Calculated properties

formula; symmetry; system; theory; remark; result
AlRh7; Fm-3m; Au substituting for Rh (next to 2 Al and 10 Rh), 1/28 substitution; DFT-PBEsol; doubtful; energy of substitution 0.56 eV
L12 Pd3Mn(111) surface; -; film thickness 4.4 Å; PBEsol+SOC; doubtful; mean density of states in a window of roughly ±0.2 eV centred on E_F 0.888 states/eV per atom
Na5H4F; C2/m; -; DFT-HSE06; -; volume per atom 13.5 Å3/atom
Pt2MnZr; I-4m2; -; DFT-PBEsol; -; B_0 199 GPa
KC; I4_1/acd; P substituting for C, 1/16 substitution; PET-OMat-S (machine-learned potential); -; energy of substitution 0.52 eV
FePt5; P-62m; (10-10) surface, 8.2 Å film; DFT-r2SCAN; -; "mean density of states in a window of roughly ±0.2 eV centred on E_F 0.925 states/eV per atom; spin polarization around the Fermi energy -38.18 %; largest local magnetic moment (spin contribution) 3.560 μ_B"
Ga3V5; I-4m2; -; PET-OMAD-S (machine-learned potential); -; softest optical mode frequency at q = 0 (negative if unstable) 110.7 1/cm
Bi2Sn6Pd; P31m; neutral native Bi interstitial, cell size N_atoms = 27; DFT-r2SCAN; -; mean density of states in a window of roughly ±0.4 eV centred on E_F 0.455 states/eV per atom
ordered InP0.8As0.2(100) surface; I-4; film thickness 14.0 Å; AM05; -; EA 3.33 eV
GePtO4; Cmmm; -; HISS; -; theoretical bandgap energy 2.58 eV
Al2GaPdLa(010) surface; Imm2; film thickness 8.7 Å; r2SCAN+SOC; -; theoretical bandgap energy 0.00 eV
Sn2MgSb2(100) surface; Cmc2_1; film thickness 7.1 Å; DFT-r2SCAN; -; mean density of states in a window of roughly ±0.2 eV centred on E_F 0.203 states/eV per atom
Cu4SiGeSe6; Cm; -; DFT (LDA); doubtful: the gap is so narrow that the bands may be crossed or inverted; theoretical bandgap energy 0.13 eV
Zr5P2Se4; C2/m; neutral P-on-Zr antisite (site 3 of 3), relative to the pure elements, supercell of 33 atoms; PET-OMat-S (machine-learned potential); doubtful: it includes the strain energy of another functional's geometry; ΔE_f 3.74 eV
CuNi2Co(100) surface; I4/mmm; film thickness 5.2 Å; DFT-r2SCAN; -; magnetic moment 0.81 μ_B/atom
CuAg4S2; R-3m; -; DFT-r2SCAN; -; "a-axis lattice constant 4.520 Å; cell parameter along the c axis 21.67 Å; mass density 7.266 g/cm³; mean nearest-neighbor separation 2.488 Å; shortest interatomic distance 2.252 Å"
LaTlSeTe; R3m; (11-20) surface, 4.5 Å film; HSE12s+SOC; doubtful: it includes the strain energy of another functional's geometry; γ_surf 0.38 J m⁻²
BiCu2Pd9; P4/mmm; neutral vacant Pd site (site 2 of 4), cell size N_atoms = 24; DFT-HSE06; -; mean density of states in a window of roughly ±0.4 eV centred on E_F 0.471 states/eV per atom
Mo4Ta5Hf; P4/mmm; -; DFT-PBEsol; -; "mean density of states in a window of roughly ±0.2 eV centred on E_F 0.911 states/eV per atom; G_H 70.13 GPa; Hill-averaged Young's modulus 189.4 GPa; elastic tensor component C11 351.0 GPa; elastic tensor component C12 153.5 GPa; elastic tensor component C13 146.4 GPa"
NiRhNb; Amm2; -; DFT-PBEsol; -; B_0 237 GPa
ordered CuS0.5Te0.5; P4mm; atomically thin sheet, 1L; r2SCAN+D3(BJ); doubtful; mean density of states in a window of roughly ±0.2 eV centred on E_F 0.492 states/eV per atom
ZrNiAl-type AlPdGd; -; -; DFT-r2SCAN; -; "mean density of states in a window of roughly ±0.2 eV centred on E_F 0.608 states/eV per atom; spin polarization around the Fermi energy 7.02 %; largest local magnetic moment (spin contribution) 6.884 μ_B"
Gd2O3; Ia-3; P substituting for O, 1 in 24; SevenNet-0 (machine-learned potential); -; energy of substitution 6.31 eV
NiAs-type magnesium telluride; P6_3/mmc; Re substituting for Mg, 1/18 substitution; DFT-r2SCAN; -; "total magnetic moment per cell 0.996 μ_B; largest local magnetic moment (spin contribution) 0.920 μ_B"